First-principles data

Formula	Case	Method	Remark	Electron-impact ionisation rate coefficient for Maxwellian electrons at kT = 2 eV [m³/s]	Electron-impact ionisation rate coefficient for Maxwellian electrons at kT = 3 eV [m³/s]	Electron-impact ionisation rate coefficient for Maxwellian electrons at kT = 5 eV [m³/s]	Electron-impact ionisation rate coefficient for Maxwellian electrons at kT = 10 eV [m³/s]
gaseous GaH(AsH3)	name: (arsine)hydridogallium	binary-encounter-Bethe (BEB) theory on Hartree-Fock orbitals with an ωB97M-V threshold	not checked against measurements	8.4e-16	4.7e-15	2.2e-14	8.8e-14
gaseous dmamp	name: 1-dimethylamino-2-methyl-2-propoxyl radical	binary-encounter-Bethe (BEB) theory on Hartree-Fock orbitals with an ωB97M-V threshold	not checked against measurements	3.8e-16	2.9e-15	2e-14	1.1e-13
gaseous Mg(NH2)2	name: diamidomagnesium	binary-encounter-Bethe (BEB) theory on Hartree-Fock orbitals with an ωB97M-V threshold	not checked against measurements	5.1e-16	3.1e-15	1.6e-14	7e-14
gaseous Ru(iPrCp)2	name: bis(isopropylcyclopentadienyl)ruthenium	binary-encounter-Bethe (BEB) theory on Hartree-Fock orbitals with an ωB97M-V threshold	not checked against measurements; Hartree-Fock's electronic state may differ from DFT's	2.5e-15	1.4e-14	6.9e-14	3.2e-13